DFT results

Crystal & System & Method & Remark & Result \\
\hline
SiH₃CH₃ adsorbed on the (110) facet of Mo₃Si with Si as the terminating layer & - & optB88-vdW//rev-vdW-DF2 & the same calculation in rev-vdW-DF2 missed its lab check on binding energies & G_ads (harmonic), 10 Pa, 200 °C -0.07 eV; G_ads (harmonic), 10 Pa, 300 °C 0.19 eV; G_ads (harmonic), 10 Pa, 400 °C 0.44 eV \\
antiparallel bilayer of ZrSe2 with its upper layer shifted 5/12 of the cell's long diagonal from AbC CbA stacking & at -4% biaxial strain, sites lettered from the bottom, anions in capitals, AbC AcB is at 1/3 & r²SCAN+rVV10 & not checked against measurements & stacking energy ΔE_stack relative to the AbC AcB registry 6.80 meV per unit cell; vertical separation between the closest atomic planes of neighboring layers 3.198 angstrom; out-of-plane potential difference (top minus bottom, in vacuum) 61.4 mV \\
CH₃C(N)NH* → CH₃C(N)N* + H* on Co(0001) & - & harmonic transition-state theory on rev-vdW-DF2 & this method missed its lab check on barriers & base-10 logarithm of the forward reaction rate constant in s⁻¹ at 200 °C 2.6; base-10 logarithm of the forward reaction rate constant in s⁻¹ at 300 °C 4.4; base-10 logarithm of the forward reaction rate constant in s⁻¹ at 400 °C 5.7; log10 of the reverse reaction rate per site in s⁻¹ at unit coverages and 300 °C 3.4 \\
oxygen vacancy (V_O) in the vicinity of the SiO₂/Si(110) interface & 5.5 Å deep in the a-SiO₂ layer measured from interface 2, bonded to 2 Si & HSE06 & one site in one model; one charge is only metastable; not converged with the cell's size; this method missed its lab check & configuration-coordinate difference ΔQ between the +2 and +1 charge states 4.1 amu^½ Å \\
amorphous InGaZnO₄ generated with a cooling rate of 3 K/ps & Zn atom (bonded to 3 O and 1 H; to 4 O without the defect; 1.76 Å from the defect) at an O vacancy holding one H (charge +1; as H on metal; the missing O was bonded to 2 In, 1 Ga and 1 Zn; nearest metals Ga at 1.6 Å, Zn at 2.0 Å, In at 2.2 Å, In at 2.6 Å and Zn at 3.3 Å) & r²SCAN & not checked against measurements; a learned potential made the glass; without the cell's charged background, about 0.2 eV higher per unit of positive charge; with the core hole its sign may differ & Zn 1s binding energy shift in the initial-state approximation, relative to the Zn mean in the pristine film 1.03 eV; ΔE_B(Zn 1s, initial state) with respect to the same site in the defect-free cell 0.91 eV \\
I⁺ fragment ion production via e⁻ + CoOI₂ → CoOI + I⁺ + 2e⁻ in the gas phase & - & B2GP-PLYP-D3(BJ)//ωB97X-D3(BJ) & not checked against measurements; includes a large, rough spin-orbit shift; a ground state's spin is unsure & thermodynamic energy threshold E_thr at 0 K 10.95 eV \\
a-HfO₂ slab with 6.7 surface OH per nm² & reaction O-[C3H9Si]* + MoO2Cl2 → O-MoOCl2(O[C3H9Si])* at a full inhibitor layer of (dimethylamino)trimethylsilane (bound by SiMe3(NMe2) + H* → SiC3H9* + C2H7N; 2.5 per nm²), less one molecule per cell,, surface cell area 1.19 nm², p = 10 Pa & transition-state theory on rev-vdW-DF2//r²SCAN+rVV10 & not checked against measurements; one patch of a glass that a learned potential made; with estimated vibrations & log10 of the site-normalised net rate (s⁻¹) at 250 °C, parallel reactions not considered -9.0; log10 of the site-normalised net rate (s⁻¹) at 400 °C, parallel reactions not considered -7.4; log10 of the site-normalised net rate (s⁻¹) at 550 °C, parallel reactions not considered -6.8 \\
Σ5 (430)/(100)[001] asymmetric tilt grain boundary in fluorite CoSi2 & - & r²SCAN + Landauer transport & this method missed its lab check on pure metals' clean boundaries & AR_↑ 4.65 fΩ m²; spin-down resistance-area product 5.37 fΩ m² \\
isolated Ta atom on a suspended pristine 1T-HfSe₂ monolayer & as adsorbed & r²SCAN+rVV10 & - & electrons lost by Ta according to Bader charge analysis 0.90 e; Hirshfeld magnetic moment of Ta 0.40 Bohr magnetons; net spin magnetization 1 Bohr magnetons; shortest Ta–Se interatomic distance 2.44 angstrom; shortest Ta–Hf interatomic distance 2.96 angstrom \\
amorphous Si₅₂N₅₆H₁₆ (a model of Si-rich SiN:H at 13 at.% H concentration) & reaction Si-N + HF → Si-F + H-N of one molecule with one Si-N bond, at one 1.78 Å bond picked for a low transition state, with the attacked Si bonded to 3 N and 1 Si, and the leaving N to 3 Si at angles of 103° and 113° to the bond, with the molecule beside it, before it reacts & r²SCAN+rVV10 & the glass is a bond-switching model & interatomic distance from the attacked Si center to the leaving-group N 1.79 angstrom; distance of the molecule's fluorine atom from the attacked silicon atom 2.82 angstrom; separation between the incoming molecule's F and the transferred H 0.97 angstrom; leaving N–transferred H separation 2.62 angstrom \\
polar o-HfO₂ with 3.12% of the cations replaced by Mg and 1.56% of the O sites left vacant as compensation & ε_xx = ε_yy = +1% referred to the polar phase's (001) plane, this phase's own lowest-energy orientation, one SQS realization, Hf₃₁MgO₆₃ & r²SCAN+rVV10 & - & mean Bader net atomic charge on magnesium 1.77 e; mean Bader net atomic charge on hafnium 2.73 e; mean Bader net atomic charge on oxygen -1.37 e \\
cod adsorbed on Rh(211) & cod: 1,5-cyclooctadiene & rev-vdW-DF2 & - & adsorption zero-point energy difference, adsorbed minus free state -0.03 eV; sum of net atomic Bader charges over the adsorbate -0.06 e; work function shift on adsorption at 1 adsorbate per 1.07 nm² -0.95 eV; highest harmonic vibrational frequency of the adsorbate 2978 1/cm \\